Simulation summary

Calculations on wurtzite Al0.67Sc0.33N with La on 16.7% of the cation sites ((0001) film at -3% biaxial strain, one quasi-random Al24Sc16La8N48 cell) with LDA (remark: not checked against measurements) yield a lattice constant a of 3.290 Å and a lattice constant c of 5.279 Å. Calculations on w-GaN:Er with Er at 16.7% of cation sites (0 GPa, Ga40Er8N48 quasirandom supercell, single configuration) with r²SCAN (remark: not checked against measurements) yield a lattice constant a of 3.285 Å and a lattice constant c of 5.254 Å. Calculations on La-substituted rutile TiO2 (8-f.u. supercell, 2 La_Ti, 1 oxygen vacancy) (lowest-energy configuration found, (110) film epitaxially strained to SnO2, space group P1, axes of the ideal rutile cell with a ≤ b) with PBEsol (remark: not checked against measurements; the rutile cell is probably only metastable; the rutile cell is partly reconstructed; for one orientation of the dopants) yield a lattice constant a of 4.896 Å, a lattice constant b of 5.074 Å, a lattice constant c of 3.245 Å, a volume per formula unit of 38.51 Å³ and a largest deviation of a cell angle from 90° of 16.5 degrees. With LDA, we obtain for wurtzite AlN alloyed with Sc at 16.7% of cation sites, where Sc-containing and Sc-free basal cation planes alternate (unstrained Al40Sc8N48 supercell) a lattice constant a of 3.159 Å and a lattice constant c of 4.972 Å. Calculations on polar o-ZrO2 with 6.25% of the cations replaced by In and 1.56% of the O sites left vacant as compensation ((001) film, 0% biaxial strain, one Zr30In2O63 SQS) with r2SCAN+rVV10 (remark: not checked against measurements) yield a lattice constant a of 5.269 Å, a lattice constant b of 5.069 Å and a lattice constant c of 5.100 Å. Calculations on polar orthorhombic (Pca21) ZrO2 with La on 6.25% of the cation sites and Mo on 3.12% of the cation sites (stress-free, one quasi-random Zr29La2MoO64 cell) with r²SCAN (remark: not checked against measurements) yield a lattice constant a of 5.341 Å, a lattice constant b of 5.117 Å and a lattice constant c of 5.138 Å. Calculations on wurtzite GaN with O on 6.25% of the anion sites and compensating vacancies on 2.08% of the cation sites (stress-free, Ga47N45O3 cell) with r²SCAN (remark: not checked against measurements) yield a lattice constant a of 3.185 Å and a lattice constant c of 5.178 Å. With r2SCAN+rVV10, we obtain for AlN in the NaCl (B1) structure containing 16.7% calcium and 16.7% zirconium on the metal sites (0 GPa, Al32Ca8Zr8N48 quasirandom supercell, single configuration) (remark: not checked against measurements) a lattice constant a of 4.351 Å. Calculations on polar orthorhombic (Pca21) Hf0.5Zr0.5O2 with La on 6.25% of the cation sites, Al on 6.25% of the cation sites and compensating vacancies on 3.12% of the O sites (stress-free, one quasi-random Hf14Zr14La2Al2O62 cell) with r²SCAN (remark: not checked against measurements; the polar phase is strongly distorted) yield a lattice constant a of 5.278 Å, a lattice constant b of 5.075 Å and a lattice constant c of 5.116 Å. With r2SCAN+rVV10, we obtain for perovskite-structured SrTiO3 ((001) film at +2% biaxial strain, space group Ima2, pseudocubic axes a ≤ b) (remark: not checked against measurements) a lattice constant a of 3.975 Å, a lattice constant b of 3.975 Å, a lattice constant c of 3.842 Å, a volume per formula unit of 60.72 Å³ and a mean bond angle at the anions that join octahedra of 169.4 degrees. With r²SCAN, we obtain for w-GaN:Sc with Sc at 33.3% of cation sites ((0001) film, -1% biaxial strain, one Ga32Sc16N48 SQS) (remark: not checked against measurements) a lattice constant a of 3.271 Å and a lattice constant c of 5.260 Å. Calculations on perovskite-structured GdScO3 (biaxially strained (001) film, ε = -2%, space group P21/m, pseudo-cubic frame with a ≤ b) with r2SCAN+rVV10 (remark: not checked against measurements) yield a lattice constant a of 3.870 Å, a lattice constant b of 3.870 Å, a lattice constant c of 4.024 Å, a volume per formula unit of 60.20 Å³, a mean bond angle at the anions that join octahedra of 141.1 degrees and a largest deviation of a cell angle from 90° of 2.9 degrees. With r²SCAN, we obtain for filled skutterudite SnCo4Sb12 a lattice constant a of 9.137 Å. With r2SCAN+rVV10, we obtain for wurtzite-type AlN with calcium substituted on 8.33% and silicon on 8.33% of the cation sites ((0001) film, +1% biaxial strain, one Al40Ca4Si4N48 SQS) (remark: not checked against measurements) a lattice constant a of 3.172 Å and a lattice constant c of 5.000 Å. Calculations on polar o-Hf0.5Zr0.5O2 with 6.25% of the cations replaced by Sr and 3.12% of the O sites left vacant as compensation ((111) film, 0% biaxial strain, one Hf15Zr15Sr2O62 SQS) with r2SCAN+rVV10 (remark: not checked against measurements) yield a lattice constant a of 5.272 Å, a lattice constant b of 5.046 Å and a lattice constant c of 5.113 Å. Calculations on aluminum- and titanium-doped Pca2_1 Hf0.5Zr0.5O2 with the two dopants on 12.5% and 6.25% of the cation sites respectively and 3.12% of the O sites vacant for charge compensation (0 GPa, Hf13Zr13Al4Ti2O62 quasirandom supercell, single configuration) with HSE06 (remark: not checked against measurements; the polar phase is strongly distorted; a more distorted form of the stress-free polar phase is lower) yield a lattice constant a of 5.290 Å, a lattice constant b of 4.972 Å and a lattice constant c of 5.086 Å.